La<sub>3</sub>Cu<sub>3</sub>Sb<sub>4</sub> (I-43d, no. 220)
functional: r2SCAN+rVV10
formation energy per atom: -0.96 eV atom⁻¹

K<sub>2</sub>CrO<sub>3</sub> (Cmc2<sub>1</sub>, no. 36)
functional: hybrid DFT (HSE06)
calculated energy gap: 2.85 eV

MgZr<sub>2</sub>Ru (P4/mmm, no. 123)
functional: DFT (PBEsol)
density: 6.70 g/cm^3
D(E<sub>F</sub>): 0.53 per eV per atom

LiAgB<sub>2</sub>O<sub>4</sub> (P2<sub>1</sub>, no. 4)
functional: r2SCAN+rVV10
elastic shear modulus: 20 GPa
modulus of elasticity in tension: 54 GPa